Calculations on surface decomposition of MoO₂Cl* to MoOCl* + O* on the Si termination of Mo₃Si(110) with r2SCAN+rVV10//rev-vdW-DF2 (remark: this method puts whole depositions too far uphill) yield a surface reaction energy ΔE, each adsorbate in its own cell of 0.15 eV.
With r2SCAN+rVV10//rev-vdW-DF2, we obtain for the reaction Ru(CH2CHCHCH2)(PhEt)* → Ru(CH2CHCHCH2)* + PhEt* on Ru(10-11) (PhEt: ethylbenzene) (remark: this method puts whole depositions too far uphill) a surface reaction energy ΔE, each adsorbate in its own cell of -0.39 eV.
Calculations on the reaction MoH2(Cp)* → MoH2* + (Cp)* on Mo(111) with RPBE//rev-vdW-DF2 (remark: this method puts whole depositions too far uphill) yield a surface reaction energy ΔE, each adsorbate in its own cell of 0.17 eV.
With rev-vdW-DF2, we obtain for the reaction Rh(cod)(Cp)* → Rh(cyclo[CCH2CH2CHCHCH2CH2CH])(Cp)* + H* on Rh(211) (cod: 1,5-cyclooctadiene) (remark: this method puts whole depositions too far uphill) a surface reaction energy ΔE, each adsorbate in its own cell of -1.56 eV.
With r2SCAN+rVV10//rev-vdW-DF2, we obtain for the reaction Si(CH3)(OC(CF3)(CHC(CF3)(O)))* → hfac* + SiCH3* on Ir(111) (hfac: hexafluoroacetylacetonate) (remark: not checked against measurements) a surface reaction energy ΔE, each adsorbate in its own cell of 0.23 eV.
With r2SCAN+rVV10, we obtain for the etch step *Pt + *Cl → PtCl(g) (the Pt is an adatom, and takes Cl from the terrace) on Pt(111) with its terrace covered by 0.9 Cl per nm² (in-plane supercell area: 1.07 nm2) (remark: not checked against measurements; its electronic state is in doubt) an energy change of the surface reaction up to the adsorbed products, without desorption of -0.36 eV and a reaction energy to the adsorbed product in its lowest form found of -0.50 eV.
With optB88-vdW//r2SCAN+rVV10, we obtain for the reaction O-[C6H15Si]* + MoO2Cl2 → O-MoOCl2(O[C6H15Si])* at a full inhibitor layer of butyl(dimethylamino)dimethylsilane (bound by SiMe2(nBu)(NMe2) + H* → SiC6H15* + C2H7N; 2.7 per nm²), less one molecule per cell, on amorphous Al2O3 with 7.2 OH per nm² (1.11 nm² cell) (remark: not checked against measurements; one patch of a glass that a learned potential made; the reference layer relaxed to a lower form; the slab has a lower form) a final-state energy with products adsorbed, relative to reactants at infinite separation of -1.22 eV.
With HSE06-D3(BJ)//r2SCAN+rVV10, we obtain for the reaction Ru(PhEt)(Et-chd·H)* + H2 → RuH(PhEt)* + Et-chd·H2 on methylated amorphous SiO2 (a model of SiOCH), with 2.8 Si-CH3 and 1.4 OH per nm², carrying the product of O-H* + Ru(PhEt)(Et-chd) → O-Ru(PhEt)(Et-chd·H)* (1.45 nm² cell) (remark: not checked against measurements; one patch of a glass that a learned potential made; the slab may have a lower form) a final-state energy with products adsorbed, relative to reactants at infinite separation of -1.18 eV, an overall reaction energy, separated reactants to separated products of 0.10 eV and a gaseous product desorption energy of 1.28 eV.
Calculations on the reaction SiMe3(OMe) → SiMe3* + OMe* (SiMe3(OMe) = methoxytrimethylsilane) on bare TiN(100) slab (1.16 nm² periodic slab model) with r2SCAN+rVV10 (remark: not checked against measurements; the path is probably at a poor site) yield a final-state energy with products adsorbed, relative to reactants at infinite separation of -0.79 eV.
Calculations on the reaction Co(EtCp)* → Co* + (EtCp)* on Co(0001) with r2SCAN+rVV10//rev-vdW-DF2 (remark: this method puts whole depositions too far uphill) yield a surface reaction energy ΔE, each adsorbate in its own cell of 0.21 eV.
With rev-vdW-DF2, we obtain for the reaction SiF3* → SiF2* + F* on Si-terminated tetragonal MoSi2(112) (remark: not checked against measurements) a surface reaction energy ΔE, each adsorbate in its own cell of 0.02 eV.
With rev-vdW-DF2 on r2SCAN+rVV10 geometries, we obtain for the reaction Si-C + HBr → Si-Br + H-C of one molecule with one Si-C bond in hydrogenated a-SiCN containing 39 atom % H (Si₃₆N₂₂C₂₈H₅₄ supercell) (one bond chosen as representative, 1.87 Å long, coordination 1 N + 3 C at the attacked Si and 2 H + 2 Si at the leaving C, angles to the bond at that C 105°, 113°, 117°) (remark: the same calculation in r2SCAN+rVV10 missed its lab check on reaction energies; the glass is a bond-switching model) a reaction energy relative to the gas-phase molecule and the pristine glass (negative = exothermic) of 0.33 eV.
Calculations on the elementary step CH₃NH* → CH₂NH* + H* at the Ni/Si-terminated (111) surface of NiSi with rev-vdW-DF2 (remark: not checked against measurements) yield a surface reaction energy ΔE, each adsorbate in its own cell of -0.45 eV.
Calculations on the reaction H* + H* → H2(g) (recombinative desorption) at two bonded surface atoms (Al-H and N-H) on AlN (11-20) surface, otherwise clean (1.07 nm² simulation cell) with r2SCAN+rVV10 (remark: not checked against measurements) yield an E_rxn to fully separated products of 0.89 eV, a pre-desorption reaction energy (to adsorbed products) of 0.65 eV and a ΔE_des of the gaseous product of 0.24 eV.
Calculations on the reaction AlH(CH3)Br* → AlHBr* + CH3* on Al/Sc-terminated Al3Sc(111) with rev-vdW-DF2 (remark: this method puts whole depositions too far uphill) yield a surface reaction energy ΔE, each adsorbate in its own cell of 0.13 eV.
With rev-vdW-DF2, we obtain for CH₃CHCH₂(a) → CH₃CCH₂(a) + H(a) on the Cu(111) facet (remark: not checked against measurements) a surface reaction energy ΔE, each adsorbate in its own cell of 0.82 eV.
With RPBE//r2SCAN+rVV10, we obtain for the reaction MoO2Cl2 → MoO2Cl* + Cl* (dissociative adsorption) on W(110), with half a layer of O in threefold hollows (2×1) (1.13 nm² cell) (remark: not checked against measurements) a reaction energy ΔE, separated reactants → product, at the most favorable site found of -0.49 eV.
Calculations on the reaction C2H4* → 2 CH2* on Si-terminated MnP-type RhSi(011) (axes b < a < c) with optB88-vdW//rev-vdW-DF2 (remark: not checked against measurements) yield a surface reaction energy ΔE, each adsorbate in its own cell of 0.58 eV.
Calculations on PtF₆_ads + SiCl₃_ads → PtF₅_ads + SiCl₃F_ads over PtSi(011) with Si termination (cell axes b < a < c) with r2SCAN+rVV10//rev-vdW-DF2 (remark: this method puts whole depositions too far uphill) yield a surface reaction energy ΔE, each adsorbate in its own cell of -1.13 eV.
With HSE06-D3(BJ)//r2SCAN+rVV10, we obtain for the reaction O-H* + HfCl4 → O-HfCl3* + HCl at a full inhibitor layer of (dimethylamino)trimethylsilane (bound by SiMe3(NMe2) + H* → SiC3H9* + C2H7N; 3.9 per nm²) on amorphous Ta₂O₅ with 4.7×10¹⁴ OH/cm² (1.27 nm² periodic slab model) (remark: not checked against measurements; one patch of a glass that a learned potential made; the slab has a lower form) an overall reaction energy, separated reactants to separated products of 1.29 eV.
With rev-vdW-DF2, we obtain for the reaction Al(CH3CH(CH2)CH3)2* + TiCpCl3* → Al(CH3CH(CH2)CH3)2Cl* + TiCpCl2* on Al-terminated γ-TiAl(110) (remark: this method puts whole depositions too far uphill) a surface reaction energy ΔE, each adsorbate in its own cell of -1.01 eV.
Calculations on the reaction Hf(NMe2)4 → HfC8H24N4(H)* (in which the surface's O-H bond parts, with what it took from the surface in brackets; Hf(NMe2)4 = tetrakis(dimethylamido)hafnium) at a full inhibitor layer of butylphosphonic acid (bound by BuPO3H2 + OH* → PC4H10O3* + H2O; 3.3 per nm²), less one molecule per cell, on amorphous HfO2 with 6.7 OH per nm² (1.19 nm² cell) with ωB97M-V//r2SCAN+rVV10 (remark: not checked against measurements; one patch of a glass that a learned potential made) yield a final-state energy with products adsorbed, relative to reactants at infinite separation of -1.97 eV.